| crystal | system | theory | remark | (+1/0) charge transition level above the VBM of amorphous InGaZnO$_{4}$ [eV] |
|---|---|---|---|---|
| O vacancy near the amorphous SiO$_{2}$/amorphous InGaZnO$_{4}$ interface | within a-SiO$_{2}$, 4.3 Å beyond interface 2, first shell of 2 Si | HISS | one site in one model; a metastable level in HSE06; not converged with the cell's size; the same calculation in HSE06 missed its lab check | 1.76 |